First-principles data

Crystal; Symmetry; Theory; Ratio of absorption cross-section to particle volume for a small sphere suspended in water at wavelengths of 400 to 700 nm [μm²/μm³]; Ratio of absorption cross-section to particle volume for a small sphere suspended in water at wavelengths of 700 to 1350 nm [μm²/μm³]
orthorhombic Hf1 Si4 Zr1; Amm2, #38; r²SCAN; 9.8; 4.1
tetragonal Cu1 Ga1 La2; P4/mmm, #123; r²SCAN; 18; 4.5
hexagonal Ga3 Pd1 Pt2 Sc3; P6̄2m, #189; r²SCAN; 14; 5.2
tetragonal Co1 Mn1 Rh2; P4/mmm, #123; r²SCAN; 14; 4.4
orthorhombic Ga1 Ir2 Y2; Immm, #71; r²SCAN; 15; 5.9
orthorhombic Ag2 Al1 Au3; Cmmm, #65; r²SCAN; 24; 1.7
tetragonal Ag3 Au12 Sb1; P4/mmm, #123; r²SCAN; 25; 2.2
orthorhombic C5 Y4; Pbam, #55; r²SCAN; 21; 12